## gas-phase dissociative electron attachment e⁻ + AlH3(NCMe) → AlH2(NCMe) + H⁻, NCMe: acetonitrile
r2SCAN-D4//ωB97X-D3(BJ) results
remark: not checked against measurements
0 K thermochemical limit for the reaction: 2.47 eV

## the gas-phase dissociative electron attachment e⁻ + SnMe2Br → SnMeBr⁻ + CH3
r2SCAN-D4//ωB97X-D3(BJ) results
remark: not checked against measurements
0 K thermochemical limit for the reaction: -0.03 eV

## the gas-phase dissociative electron attachment e⁻ + SiH(OH)2 → Si(OH)2 + H⁻
ωB97M-V//ωB97X-D3(BJ) results
remark: not checked against measurements
0 K thermochemical limit for the reaction: 0.79 eV

## dissociation of an isolated WF2Cl molecule into WF2 and Cl⁻ upon capture of a free electron
ωB97M-V//ωB97X-D3(BJ) results
remark: not checked against measurements; a ground state's spin is unsure
0 K thermochemical limit for the reaction: 0.23 eV

## the gas-phase dissociative ionization e⁻ + BMe2(AsH3) → BMe(AsH3)⁺ + CH3 + 2 e⁻
B2GP-PLYP-D3(BJ)//ωB97X-D3(BJ) results
remark: not checked against measurements; the neutral has a lower form
0 K thermochemical limit for the reaction: 9.97 eV

## gas-phase ion-pair formation e⁻ + GeHMe → GeH⁺ + CH3⁻ + e⁻
CCSD(T)//ωB97X-D3(BJ) results
remark: not checked against measurements
0 K thermochemical limit for the reaction: 10.40 eV

## reaction SF2Cl(g) + e⁻ → SF2⁻(g) + Cl(g)
B2GP-PLYP-D3(BJ)//ωB97X-D3(BJ) results
remark: not checked against measurements
0 K thermochemical limit for the reaction: -0.54 eV

## gas-phase ion-pair formation e⁻ + MoO(OMe) → Mo(OMe)⁺ + O⁻ + e⁻
CCSD(T)//ωB97X-D3(BJ) results
remark: not checked against measurements; some of this molecule's thresholds have a large triples correction
0 K thermochemical limit for the reaction: 12.60 eV

## gas-phase EI fragmentation CoF2Cl + e⁻ → [CoFCl]⁺ + F + 2e⁻
PBE0-D3(BJ)//ωB97X-D3(BJ) results
remark: not checked against measurements
0 K thermochemical limit for the reaction: 13.58 eV

## the gas-phase ion-pair formation e⁻ + Hf(OMe)4(NHMe2) → Hf(OMe)4⁻ + HNMe2⁺ + e⁻
ωB97M-V//ωB97X-D3(BJ) results
remark: not checked against measurements
0 K thermochemical limit for the reaction: 9.75 eV

## gas-phase dissociative ionization e⁻ + HfMe(OMe) → HfMe⁺ + OCH3 + 2 e⁻
ωB97M-V//ωB97X-D3(BJ) results
remark: not checked against measurements; spin-contaminated
0 K thermochemical limit for the reaction: 11.48 eV

## dissociation of an isolated SiClBr molecule into SiCl and Br⁻ upon capture of a free electron
CCSD(T)//ωB97X-D3(BJ) results
remark: not checked against measurements
0 K thermochemical limit for the reaction: 0.42 eV